{"compound": "La6GeSi2Br3", "space_group": "C2/m", "method": "r2SCAN+rVV10", "mean Bader basin volume (La) [Å³]": 25.2, "mean Bader basin volume (Ge) [Å³]": 36.4, "mean Bader basin volume (Si) [Å³]": 35.9, "mean Bader basin volume (Br) [Å³]": 34.4}
{"compound": "Ca2NiCu2", "space_group": "Immm", "method": "r²SCAN", "mean Bader basin volume (Ca) [Å³]": 14.8, "mean Bader basin volume (Ni) [Å³]": 23.4, "mean Bader basin volume (Cu) [Å³]": 21.3}
{"compound": "Y6SbAs2S3", "space_group": "C2/m", "method": "r²SCAN", "mean Bader basin volume (Y) [Å³]": 15.8, "mean Bader basin volume (Sb) [Å³]": 37.9, "mean Bader basin volume (As) [Å³]": 33.0, "mean Bader basin volume (S) [Å³]": 29.0}
{"compound": "K2Ba3I8", "space_group": "C2/m", "method": "r2SCAN+rVV10", "mean Bader basin volume (K) [Å³]": 23.9, "mean Bader basin volume (Ba) [Å³]": 29.5, "mean Bader basin volume (I) [Å³]": 60.6}
{"compound": "Sc6PoO12", "space_group": "R-3", "method": "r²SCAN", "mean Bader basin volume (Sc) [Å³]": 8.5, "mean Bader basin volume (Po) [Å³]": 11.5, "mean Bader basin volume (O) [Å³]": 13.3}
{"compound": "C9H5CrNO4", "space_group": "P21/c", "method": "r2SCAN+rVV10", "mean Bader basin volume (N) [Å³]": 11.6, "mean Bader basin volume (H) [Å³]": 6.0, "mean Bader basin volume (Cr) [Å³]": 8.0, "mean Bader basin volume (C) [Å³]": 9.8, "mean Bader basin volume (O) [Å³]": 17.5}
{"compound": "LaAuZn11", "space_group": "C2/m", "method": "r²SCAN", "mean Bader basin volume (La) [Å³]": 22.0, "mean Bader basin volume (Au) [Å³]": 21.4, "mean Bader basin volume (Zn) [Å³]": 15.1}
{"compound": "ScTiCo4Al2", "space_group": "P4/mmm", "method": "r²SCAN", "mean Bader basin volume (Sc) [Å³]": 9.4, "mean Bader basin volume (Ti) [Å³]": 9.2, "mean Bader basin volume (Co) [Å³]": 17.2, "mean Bader basin volume (Al) [Å³]": 7.4}
{"compound": "Y3Ag3Al8", "space_group": "Immm", "method": "r²SCAN", "mean Bader basin volume (Y) [Å³]": 16.6, "mean Bader basin volume (Ag) [Å³]": 23.8, "mean Bader basin volume (Al) [Å³]": 18.7}
{"compound": "CaV2O6", "space_group": "P-31m", "method": "r²SCAN", "mean Bader basin volume (Ca) [Å³]": 12.2, "mean Bader basin volume (V) [Å³]": 6.1, "mean Bader basin volume (O) [Å³]": 13.5}
{"compound": "Hf2ZrZn", "space_group": "P4/mmm", "method": "r²SCAN", "mean Bader basin volume (Hf) [Å³]": 21.2, "mean Bader basin volume (Zr) [Å³]": 19.3, "mean Bader basin volume (Zn) [Å³]": 20.2}
{"compound": "Cs5BiMo4O16", "space_group": "C2/c", "method": "r²SCAN", "mean Bader basin volume (Cs) [Å³]": 34.0, "mean Bader basin volume (Bi) [Å³]": 18.8, "mean Bader basin volume (Mo) [Å³]": 11.4, "mean Bader basin volume (O) [Å³]": 18.2}
{"compound": "Li2TiIr2ZnGa2", "space_group": "P-4m2", "method": "r²SCAN", "mean Bader basin volume (Li) [Å³]": 3.1, "mean Bader basin volume (Ti) [Å³]": 10.4, "mean Bader basin volume (Ir) [Å³]": 24.9, "mean Bader basin volume (Zn) [Å³]": 13.7, "mean Bader basin volume (Ga) [Å³]": 15.1}
{"compound": "Sc3Cu3Ge2Si", "space_group": "P-62m", "method": "r²SCAN", "mean Bader basin volume (Sc) [Å³]": 11.0, "mean Bader basin volume (Cu) [Å³]": 14.8, "mean Bader basin volume (Ge) [Å³]": 22.8, "mean Bader basin volume (Si) [Å³]": 19.3}
{"compound": "YbAl2Si2O8", "space_group": "P-3c1", "method": "r²SCAN", "mean Bader basin volume (Yb) [Å³]": 15.7, "mean Bader basin volume (Al) [Å³]": 3.5, "mean Bader basin volume (Si) [Å³]": 2.8, "mean Bader basin volume (O) [Å³]": 17.0}
{"compound": "Sr8IrPd2", "space_group": "C2/m", "method": "r2SCAN+rVV10", "mean Bader basin volume (Sr) [Å³]": 38.0, "mean Bader basin volume (Ir) [Å³]": 55.0, "mean Bader basin volume (Pd) [Å³]": 48.5}